{"formula": "VSiC2", "sg": "R3m", "xc": "PET-MAD-S 1.6 (machine-learned potential)", "formation energy from the elements [eV per atom]": -0.08}